Simulation summary

| formula | symmetry | system | functional | remark | result |
|---|---|---|---|---|---|
| gas-phase dissociative ionization e⁻ + Y(tBu)Cl2 → YCl2 + tBu⁺ + 2 e⁻ | - | - | PBE0-D3(BJ)//ωB97X-D3(BJ) | not checked against measurements | 0 K thermochemical limit for the reaction 9.14 eV |
| α-quartz SiO2 | P3_221, No. 154 | Na interstitial adjacent to a N dopant on an O site, charge 0, atom: Na with 5 O at 2.19 to 2.64 Å, 1 N at 2.32 Å and 3 Si at 2.79 to 2.82 Å, part of the defect | r2SCAN ΔSCF | such values missed their lab check, which had only other elements | ΔE_B(Na 1s) relative to Na_i (q = +1) -1.58 eV; initial-state term of ΔE_B(Na 1s) (reference: interstitial Na, defect charge +1) -1.42 eV; core-hole screening contribution to the Na 1s binding-energy shift with respect to the sodium interstitial with charge +1 -0.16 eV |
| adsorbate-free Co (0001) facet | - | surface Co atom (bonded to 9 Co, and to 3 C of the adsorbate; 0.3 Å above the adsorbate-free surface's top heavy atom) beside intact adsorbed hexafluorobutadiene, adsorption density 1.19 nm⁻² | RPBE ΔSCF on r2SCAN+rVV10 geometries | its lab check passed, but had no case like this; about the mean of a spin-split line | E_B(Co 2p3/2) − E_B(substrate Co 2p3/2) 0.13 eV |
| wurtzite-type Al0.67Sc0.33N with calcium substituted on 4.17% and silicon on 4.17% of the cation sites | - | fully relaxed, single Al28Sc16Si2Ca2N48 SQS, single domain | DFT-LDA | the same calculation in r2SCAN+rVV10 missed its lab check | d33 30.2 pm/V; d31 -11.2 pm/V; d15 -3.3 pm/V; film piezoelectric modulus d33,f under substrate clamping, along c 13.88 pm/V |
| amorphous mixed oxide of indium, gallium and zinc in the atomic proportions 1:1:2 | - | Ga atom (bonded to 4 O at 1.83 to 1.89 Å), quenched sample no. 5, free of defects | HSE06 on r2SCAN geometries | such values missed their lab check; a learned potential made the glass | ⁷¹Ga quadrupole coupling C_Q (eQV_zz/h) -22.1 MHz |
| PF3 adsorbed on Mo(110) precovered with 4.6 N per nm² | - | 1.75 nm² cell | RPBE//rev-vdW-DF2 | the same calculation in rev-vdW-DF2 missed its lab check on clean surfaces; the search may have missed a lower arrangement of the layer | adsorption energy (negative values indicate binding) -1.04 eV |
| intermediate in the aqueous cleavage of the B-N bond of B(OH)2-NHBH2 (a cluster model of boron nitride) by water | - | 3 further explicit waters, in pure water, associative path; at this point: adduct | B3LYP-D4/C-PCM | - | B-N bond distance (bond to the leaving group) 1.515 Å |
| bare (111) face of copper | - | reaction Hacac → C5H7O2* + H* (by C-H scission; Hacac = acetylacetone (enol)), 0.88 nm² periodic slab model | optB88-vdW//r2SCAN+rVV10 | not checked against measurements | reaction energy from the separated reactants to the adsorbed products -0.24 eV |
| amorphous mixed oxide of indium, gallium and zinc in the atomic proportions 1:1:4 | - | H atom (neighbours Zn at 1.80 Å (which has 3 O), Zn at 1.83 Å (3 O), Zn at 1.99 Å (3 O); nearest O at 2.68 and 2.71 Å; H at 2.27 Å) at an O vacancy holding two H (charge +1; as two H on metals; the missing O was bonded to 1 In and 3 Zn; nearest metals Zn at 1.8 Å, Zn at 1.9 Å, Zn at 2.1 Å, In at 2.6 Å and Ga at 3.2 Å) | LAK on r2SCAN geometries | a learned potential made the glass; this form is never the stable one in HSE06 | local s spin magnetization inside the PAW sphere 0.068 electrons |
| wurtzite-type ZnO with Mg substituting 25% of the cations in c-axis-oriented columns | - | variable-cell relaxation to zero stress, Zn36Mg12O48 supercell | DFT (r2SCAN) | not checked against measurements | lattice parameter a 3.244 Å; c lattice parameter 5.184 Å |
| gaseous RhCl(NH2) | - | name: amidochlororhodium | PBE0-D3(BJ)//ωB97X-D3(BJ) | not checked against measurements; a ground state's spin is unsure | vertical IP 8.79 eV; adiabatic ionisation potential (AIP) 8.59 eV; electron affinity (vertical) 1.72 eV; EA_adiab 2.32 eV |
| loss of F⁻ from CF2Br2 on gas-phase electron attachment to leave neutral CFBr2 | - | - | r2SCAN-D4//ωB97X-D3(BJ) | not checked against measurements | 0 K thermochemical limit for the reaction 1.42 eV |